We ran HSE06 on Si on Hf's site next to Sr on Hf's site in HfZrO4 (Pc) (polar orthorhombic phase, Hf and Zr in alternate (001) planes, charge -1, spin 1/2, about C1 symmetry, nucleus: Sr with 8 O at 2.35 to 2.93 Å, part of the defect, 4.54 Å from the atom with the most spin) (remark: this charge is never the stable one; the isotropic part lacks core polarization) and found that its isotropic ⁸⁷Sr hyperfine coupling a is -4.40 MHz and its axial ⁸⁷Sr hyperfine coupling b (A∥ = a + 2b) is -1.28 MHz.